Task: estimate the r²SCAN result for Ba2IrAu3Sn4 (space group P-4m2).
Answer: Fermi-level density of states g(EF) in the presence of SOC 0.53 per eV per atom

Q: What does r²SCAN give for AuSc4N3 (space group P6_3/mmc, #194)?
A: The Fermi-level density of states g(EF) in the presence of SOC is 0.36 per eV per atom.

Task: estimate the r²SCAN result for MoPd8Pt2 (space group P-1).
Answer: Fermi-level density of states g(EF) in the presence of SOC 0.82 per eV per atom

Q: What does r²SCAN give for CaBiRhO6 (space group P-31c, #163)?
A: The Fermi-level density of states g(EF) in the presence of SOC is 0.24 per eV per atom.

Task: estimate the r²SCAN result for MgCuBi (space group P6_3mc, #186).
Answer: Fermi-level density of states g(EF) in the presence of SOC 0.18 per eV per atom

Q: What does r²SCAN give for Sr2Au3Sn (space group Pmm2, #25)?
A: The Fermi-level density of states g(EF) in the presence of SOC is 0.35 per eV per atom.

Q: What does r2SCAN+rVV10 give for Nb6TeSe2 (space group C2/m, #12)?
A: The Fermi-level density of states g(EF) in the presence of SOC is 0.67 per eV per atom.

Q: What does r2SCAN+rVV10 give for Ag7Te5 (space group C2/m)?
A: The Fermi-level density of states g(EF) in the presence of SOC is 0.44 per eV per atom.